Calculated properties

Compound	Symmetry	System	Theory	Remark	Result
MgBeSnPbAs$_{4}$	I$\bar{4}$, tetragonal	-	HSE06 hybrid DFT	-	hole mass (harmonic mean over directions) 0.153 m_e; energy of mixing from MgBeSn2As4 and MgBePb2As4 in the I-4 structure 5.738 meV/atom
LaIrCoP2	I-4m2	As substituting for P, 25% As	r2SCAN meta-GGA	-	lattice constant a 3.830 Å; lattice constant c 11.89 Å; mean distance from the doped site to its 4 nearest neighbours 2.426 Å; change in volume per atom 2.270 %
Te$_{2}$O$_{3}$F$_{2}$	P$\bar{1}$, triclinic	-	r²SCAN+D3(BJ)	-	energy of formation -1.60 eV per atom
Zr$_{3}$S$_{2}$Se$_{4}$	C2/m, monoclinic	-	vdW-DF	-	hole mass (harmonic mean over directions) 0.479 m_e
CrCo$_{3}$	P6$_{3}$/mmc, hexagonal	neutral cobalt antisite on the chromium site (CoCr), 24-atom supercell, Co-rich conditions	r2SCAN meta-GGA	doubtful	defect formation energy -4.42 eV
In$_{6}$Te$_{2}$Se$_{3}$S	P3m1, trigonal	tin-for-indium substitution (SnIn) (site 6 of 6), sublattice concentration 1/18	N12	doubtful: it includes the strain energy of another functional's geometry	substitution energy 0.76 eV
Cs$_{2}$TlTiCl$_{6}$	R$\bar{3}$, rhombohedral	neutral thallium self-interstitial (Tl$_{\mathrm{i}}$), 30-atom supercell, elemental reference states	r2SCAN meta-GGA	doubtful	defect formation energy 1.11 eV
imiterite (Ag2HgS2)	P21/c	(010) surface, 15.7 Å film	r2SCAN meta-GGA	-	electron affinity 4.76 eV
ScAlTa$_{2}$O$_{8}$	Cmmm, orthorhombic	-	HSEsol	-	mean electron mass 1.01 electron masses
BaPbCl$_{4}$	P4/mmm, tetragonal	-	optB88-vdW	-	energy of formation -2.26 eV per atom
FeIn$_{2}$Se$_{4}$	I$\bar{4}$2m, tetragonal	zinc-for-iron substitution (ZnFe), sublattice concentration 1/5	HSE06 hybrid DFT	-	net spin moment of the cell 16 μB; largest spin moment on one atom 3.555 μB
Ta2WTiC4	I-4m2	-	PET-MAD-S 1.6 (machine-learned potential)	-	elastic constant C44 109.3 GPa; Poisson's ratio (Hill average) 0.251; longitudinal speed of sound in a polycrystal 6.213 km/s; transverse speed of sound in a polycrystal 3.582 km/s; elastic Debye temperature 538.2 K
Ba$_{3}$Ni$_{2}$O$_{6}$	I4/mmm, tetragonal	(101) facet, 7.6 Å thick	BEEF-vdW	-	calculated band gap 0.00 eV
CaMgTe$_{2}$O$_{8}$	P$\bar{3}$m1, trigonal	-	DFT (PBEsol)	-	shear modulus (Hill average) 11.21 GPa; Young's modulus (Hill average) 31.90 GPa; elastic constant C11 125.7 GPa; elastic constant C12 79.42 GPa; elastic constant C13 39.43 GPa; elastic constant C33 86.74 GPa
HfSeHBr	R3m, rhombohedral	freestanding sheet, number of layers: 2	HSE06+D3(BJ)	doubtful	ionization potential 6.62 eV
In$_{2}$Al$_{4}$N$_{3}$P$_{3}$	P1, triclinic	-	HSE06 hybrid DFT	-	density of states within about 0.4 eV of the Fermi level 0.062 states/eV per atom
ordered Hg$_{0.2}$Zn$_{0.8}$Te	Imm2, orthorhombic	(010) facet, 10.9 Å thick	DFT-LDA	doubtful: it includes the strain energy of another functional's geometry	surface energy 0.39 J/m²
CaPd$_{6}$Bi	P4/mmm, tetragonal	zirconium-for-calcium substitution (ZrCa), sublattice concentration 1/4	r2SCAN meta-GGA	-	density of states within about 0.4 eV of the Fermi level 0.404 states/eV per atom
Hf$_{3}$TiS$_{2}$Se$_{6}$	C2/m, monoclinic	freestanding sheet, 1L	r²SCAN+D3(BJ)	-	cleavage energy 0.35 J/m²
TlP$_{5}$	Pmc2$_{1}$, orthorhombic	selenium-for-phosphorus substitution (SeP) (site 4 of 8), sublattice concentration 1/20	TPSS	doubtful: it includes the strain energy of another functional's geometry	substitution energy 0.22 eV
AuInBi	R$\bar{3}$m, rhombohedral	-	PET-MAD-S 1.6 (machine-learned potential)	without LO-TO splitting	top optical phonon 135 cm⁻¹
ScNi2Ag	P4/mmm	-	SevenNet-l3i5 (machine-learned potential)	-	bulk modulus 131 GPa
InAl$_{3}$N$_{2}$P$_{2}$	P3m1, trigonal	-	PET-MAD-S 1.6 (machine-learned potential)	-	energy of formation -0.54 eV per atom
MgCd$_{2}$S$_{2}$Te	P3m1, trigonal	-	r²SCAN+D4+SOC	-	calculated band gap 0.37 eV